Bi₃S₄ (C2/m, monoclinic), (401̄) facet, terminated by a half-occupied layer of Bi, with S beneath | r2SCAN+rVV10 | change in distance of the outermost Bi atoms from the slab midplane on relaxation: -0.73 Å
ScAl₃ (R3̄m, rhombohedral), (0001) facet, ScAl₃-terminated, with ScAl₃ beneath | r²SCAN | change in distance of the outermost Sc atoms from the slab midplane on relaxation: -0.01 Å | change in distance of the outermost Al atoms from the slab midplane on relaxation: 0.16 Å
Pt2In3 (P-3m1), (01-11) surface, ending in In over Pt | r²SCAN | change in distance of the outermost In atoms from the slab midplane on relaxation: -0.23 Å
La₃SiN₄F (Pnma, orthorhombic), (011) facet, F-terminated, with La beneath | r²SCAN | change in distance of the outermost F atoms from the slab midplane on relaxation: -0.11 Å
TbPdGa2 (Cmcm), (001) surface, ending in Ga over TbPd | r²SCAN | change in distance of the outermost Ga atoms from the slab midplane on relaxation: -0.26 Å
LaMg₂Ni₉ (R3̄m, rhombohedral), (0001) facet, terminated by a half-occupied layer of Ni, with Mg beneath | r²SCAN | change in distance of the outermost Ni atoms from the slab midplane on relaxation: -0.09 Å
BaGaAlTe₄ (P4/nbm, tetragonal), (110) facet, terminated by a half-occupied layer of Ba, with Te beneath | r2SCAN+rVV10 | change in distance of the outermost Ba atoms from the slab midplane on relaxation: -0.57 Å
ordered ZnSiSb₀.₅As₁.₅ (C2, monoclinic), (001) facet, terminated by a half-occupied layer of Sb, with Zn beneath | r²SCAN | change in distance of the outermost Sb atoms from the slab midplane on relaxation: -0.11 Å
D019 Co₃Pt, (101̄1) facet, terminated by 2 Co, with CoPt beneath | r²SCAN | change in distance of the outermost Co atoms from the slab midplane on relaxation: -0.17 Å
CuCrHfS₄ (Imma, orthorhombic), (011) facet, terminated by a half-occupied layer of Cr, with Cu beneath | r²SCAN | change in distance of the outermost Cr atoms from the slab midplane on relaxation: -0.46 Å
NaTi₅Se₈ (C2/m, monoclinic), (201̄) facet, terminated by a half-occupied layer of Na, with Se beneath | r²SCAN | change in distance of the outermost Na atoms from the slab midplane on relaxation: -0.82 Å
CaAl₂O₄ (P2₁/m, monoclinic), (001) facet, Ca-terminated, with 2 O beneath | r²SCAN | change in distance of the outermost Ca atoms from the slab midplane on relaxation: -0.23 Å
Y2PtSn (P21/m), (001) surface, ending in Y over Sn | r²SCAN | change in distance of the outermost Y atoms from the slab midplane on relaxation: -0.18 Å
ReOF₄ (C2/c, monoclinic), (100) facet, terminated by a half-occupied layer of F, with F, 2 F, Re, OF, Re and OF beneath | r2SCAN+rVV10 | change in distance of the outermost F atoms from the slab midplane on relaxation: -0.03 Å
B2 ScAg (Pm3̄m, cubic), (110) facet, ScAg-terminated, with ScAg beneath | r²SCAN | change in distance of the outermost Sc atoms from the slab midplane on relaxation: 0.03 Å | change in distance of the outermost Ag atoms from the slab midplane on relaxation: -0.17 Å
triclinic ZnMoO₄, (001) facet, terminated by 3 O, with Zn beneath | r²SCAN | change in distance of the outermost O atoms from the slab midplane on relaxation: -0.01 Å